DFT results

HSE gives a C dangling bond back-bonded to three Si atoms near the Al₂O₃/4H-SiC(0001) interface (1.0 Å into the 4H-SiC from interface 2, the C face, (000-1), of 4H-SiC against Al2O3, total charge +1, reaction: among the atoms of C-H + H in a bond of the channel, a step that breaks C-Si, C-H and Si-H and forms C-H, C-Si and O-Al) (remark: one path at one site in one model; a more direct path may be much lower; this method missed its lab check) an Ea (forward) of 1.05 eV and an activation energy for the reverse reaction, Ea,r of 0.60 eV.

rev-vdW-DF2 gives TaHCp adsorbed on Si-terminated TaSi2(10-12) a closest Ta(ads)–Si(surf) contact of 2.55 Å, a shortest adsorbate-surface Ta-Ta bond length of 2.87 Å, a closest H(ads)–Ta(surf) contact of 1.96 Å, a max. Ta-C bond length (adsorbate) of 2.43 Å, a longest intra-adsorbate C-C bond length of 1.43 Å and an intramolecular Ta–H bond length of the adsorbed species of 1.86 Å.

GGA-PBEsol gives the band of the O-H stretch of OH bonded to Hf (the higher in wavenumber of 2 such; one mode per cell) at the reacting site after the step Hf-O-H* + SiH3(NiPr2) → Hf-O-SiH3* + HNiPr2 (earlier: HfCl4 binds at O-H and loses Cl as HCl, then H2O replaces the grafted group's Cl with OH, releasing HCl (three times)) on (101)-oriented alpha-cristobalite SiO₂ with 4.9 Q3 Si-OH surface sites per nm² (1.6 nm² cell) (remark: not checked against measurements; the product may have lower forms) an integrated IR absorption intensity per cell, polarised along the surface normal of 1.2 km/mol.

GGA-PBEsol predicts that randomly located hydrogen interstitial defects (H_i) in cubic CoSi (P2₁3) (12.0 per 100 lattice sites) has an RMS atomic displacement from lattice sites of 0.06 Å, a largest principal strain against the perfect crystal at equal volume (in any cell, uncertain by up to 2 points) of 0.1 %, an average interstitial–Si coordination number of 1 and an average interstitial–Co coordination number of 3.

r²SCAN+rVV10 on rescaled rev-vdW-DF2 geometries predicts that inward diffusion of O at the Ru/Si-terminated CsCl-type RuSi(110) surface (the most weakly bound atom of an adsorbed layer of 5.5 O atoms/nm² (4 per cell), with the others left on the surface, from its most stable site on the surface to that 2.15 to 4.3 Å deep) (remark: not checked against measurements; the layer reconstructs the surface, and other reconstructions may be lower) has an overall electronic energy barrier (w/o ZPVE) of 4.30 eV.

r²SCAN predicts that a free-standing [110] nanowire (d = 0.8 nm) of cubic IrAl (Pm-3m) (16 atoms per repeat, as Al8Ir8) has a DOS at EF of 0.339 states/(eV atom).

PBE0-D3(BJ)/SMD//B3LYP-D4 with 12 explicit outer waters predicts that the aqueous half-reaction [Pt(OH)4(H2O)2] + 2 H⁺ + 2 e⁻ ⇌ [Pt(OH)2(H2O)2] + 2 H2O (remark: the method's mean absolute error on like measurements is 0.19 V) has a standard reduction potential vs. SHE of 0.92 V.

detailed balance with unit sticking on RPBE//rev-vdW-DF2 gives adsorbed NH₃ on Si-terminated tetragonal MoSi₂(112) (remark: the same calculation in rev-vdW-DF2 missed its lab check on binding energies) a desorption rate constant at 200 °C, log10(k/s⁻¹) of 10.2, a desorption rate constant at 300 °C, log10(k/s⁻¹) of 11.1 and a desorption rate constant at 400 °C, log10(k/s⁻¹) of 11.7.